Calculations on the CHC(ads) layer on MoSi2(110) (tetragonal phase, Mo/Si-term.) (in-plane cell area 1.25 nm²) with rev-vdW-DF2 (remark: not checked against measurements; the surface itself rearranges; at best metastable in rev-vdW-DF2) yield an average formation energy per adsorbate at a coverage of 9.6 nm⁻², relative to gas-phase CH4 and H2 of 3.83 eV. Calculations on interstitial germanium in diamond cubic silicon (total magnetic moment 1 μB for q = +1 and 0 μB for q = 0, metastable configuration at q = 0) with r²SCAN (remark: one charge is never the lowest (negative U); such values missed their lab check) yield a lattice relaxation energy in charge state +1, starting from the relaxed structure of charge state 0 of 0.42 eV. With r²SCAN ΔSCF on r²SCAN+rVV10 geometries, we obtain for a C atom (in C5MoO5; bonded to O and Mo; one of 5 alike) of reacted Mo(CO)6 (split into C5MoO5 (on Al and Ni) and CO (on Ni)) on clean NiAl(110) (coverage = 1.08/nm2) (remark: its lab check passed, but had no case like this; other products may be lower) a BE(C 1s) relative to the Fermi edge with single-line experimental calibration of 286.11 eV. Calculations on interstitial fluorine in m-zirconia (total magnetic moment 2 μB for q = +1 and 1 μB for q = 0, metastable configuration at q = 0) with r²SCAN (remark: the same atoms are lower as another defect; such energies were too low in their lab check) yield a photon energy of vertical emission on electron capture at charge +1, if radiative of 2.93 eV. With ωB97M-V/C-PCM//B3LYP-D4, we obtain for the wet-etch step in which HF in water breaks the Ge-Sn bond of the GeSn cluster model GeH3-SnH3 (extra explicit waters: 3, etchant: 1 M, mechanism: direct (no adduct), path: alternative to the lowest found) (remark: this method missed its lab check; rough, as a constrained structure stands in for a saddle) an activation free energy at 25 °C (largest rise from the reactants or any earlier minimum) of 166.4 kJ/mol. With rev-vdW-DF2//r²SCAN+rVV10, we obtain for the reaction Zr* + F* + HBr(g) → ZrBr* + HF(g) at a top Zr atom (originally bonded to 6 F) on (100) face of β-ZrF4 (surface area of 1.54 nm² per cell) (remark: not checked against measurements) a ligand uptake energy (negative = exothermic) of 0.28 eV. Calculations on the band of the scissor of NH2 bonded to Si (2 modes per cell) at the reacting site after the step N-H* + HfCp(NMe2)3 → N-Hf(C5H5)(NMe2)2* + HNMe2 on (0001)-oriented β-Si3N4 with 6.0 NH2 and 6.0 NH surface species per nm² (in-plane cell area of 1.5 nm²) with rev-vdW-DF2 (remark: not checked against measurements; the product may have lower forms) yield an integrated IR absorption intensity per cell, polarised along the surface normal of 22 km/mol. Calculations on the tetragonal P42/nmc phase of ZrO2 with La (6.25% of cation sites) and Gd (6.25% of cation sites), charge-balanced by vacancies on 3.12% of the O sublattice (σ = 0, single SQS configuration, Zr28La2Gd2O62) with r²SCAN+rVV10 yield an average AIM (Bader) charge of La of 2.15 e, an average AIM (Bader) charge of Zr of 2.69 e, an average AIM (Bader) charge of Gd of 2.22 e and an average AIM (Bader) charge of O of -1.35 e. Calculations on an O atom (neighbours Zn at 1.94 Å (which has 4 O), In at 2.07 Å (5 O), Zn at 2.07 Å (5 O), In at 2.12 Å (5 O); 2.98 Å from the defect) at an O vacancy (charge +1; the missing O was bonded to 1 In and 2 Zn; nearest metals In at 2.0 Å, Zn at 2.0 Å, Zn at 2.5 Å, In at 3.4 Å and In at 3.4 Å) in amorphous In-Ga-Zn oxide (In:Ga:Zn = 1:3:2) with HSE06 on r²SCAN geometries (remark: not checked against measurements; a learned potential made the glass; this form is never the stable one in HSE06) yield an A_iso(¹⁷O) of -56.6 MHz, a smallest-magnitude principal value of the ¹⁷O hyperfine tensor of -46.1 MHz, a ¹⁷O hyperfine principal value (intermediate in magnitude) of -46.2 MHz and a ¹⁷O HFC tensor principal value of greatest magnitude of -77.5 MHz. With r²SCAN with HSE06 band edges, we obtain for a silicon-for-beryllium substitution in bromellite (beryllium oxide) (at the chemical-potential limit giving the lowest formation energy, Δμ(Si) = 0 eV, Δμ(Be) = -1.37 eV (elemental references)) (remark: not checked against measurements) a defect formation energy of the +1 charge state for EF at the valence band edge of -0.10 eV, a defect formation energy of the 0 charge state for EF at the valence band edge of 6.35 eV, a defect formation energy of the -1 charge state for EF at the valence band edge of 14.40 eV and a defect formation energy of the -2 charge state for EF at the valence band edge of 22.18 eV. With r²SCAN, we obtain for crystalline InAs (F-43m) containing 6.25 Cd_In impurities per hundred In sites (1.1×10²¹ cm⁻³) (ordered doping with neutral centers, lattice parameters constrained to undoped r2SCAN+rVV10 values, excluding spin-orbit coupling) (remark: not checked against measurements) a penetration of the Fermi level into the valence band of the impurity-free host with as many holes in a uniform negative background of 0.280 eV. With B3LYP-D4/C-PCM with no outer waters, we obtain for aqueous-phase [Zn(C6H6O7)(H2O)3] (octahedral, singlet, ligand bound by 1 alcohol OH and 2 carboxyl O, protonated at carboxyl O and coordinated alcohol O; ligand, in any protonation state: citrate) a shortest distance from Zn to a coordinated carboxyl O atom of 2.053 angstrom, a largest distance from Zn to a coordinated carboxyl O atom of 2.076 angstrom, a bond length from Zn to the ligand's alcohol OH of 2.141 Å, a shortest Zn–OH2 bond length of 2.121 angstrom and a longest Zn–water bond distance of 2.155 angstrom. Calculations on interstitial O in W (Pm-3n) (most stable site, O next to 5 W) with r²SCAN yield a shortest oxygen-tungsten distance of 2.01 angstrom and a d(O–nearest ideal W site) of 1.79 angstrom. Calculations on the reaction TiCl4 → TiCl3* + Cl* (dissociative adsorption) on bare Ru(0001) (1.01 nm² cell) with r²SCAN+rVV10 (remark: other bonds change too; the saddle covers only a later part of the step) yield a zero-point energy correction to the activation energy from the adsorbed state of -0.01 eV and a zero-point vibrational energy (ZPVE) correction to the TS energy, relative to the separated reactants of 0.00 eV. Calculations on a surface Hf atom (bonded to 6 O, and to C of the adsorbate; 1.5 Å below the adsorbate-free surface's top heavy atom) beside intact adsorbed InMe3 on monoclinic HfO2(-111) hydroxylated to 2.3 bridged and 2.3 terminal OH groups/nm² (coverage = 0.76/nm2) with HSE06 ΔSCF on r²SCAN+rVV10 geometries (remark: its lab check passed, but had no case like this; less sure for a transition metal in a compound) yield a binding energy offset of the hafnium 4f7/2 photoemission peak from the substrate's own peak of -0.04 eV. Calculations on an O atom (bonded to 3 Ga; 2.55 Å from the defect) at interstitial H (charge +1; as a hydroxyl; nearest metals Zn at 2.2 Å, Ga at 2.4 Å, Zn at 2.6 Å, Zn at 2.7 Å and In at 2.7 Å) in amorphous InGaZnO4 (cooled at 270 K/ps) with HSE06 on r²SCAN geometries (remark: such values missed their lab check; a learned potential made the glass) yield a C_Q(¹⁷O) of 4.42 MHz.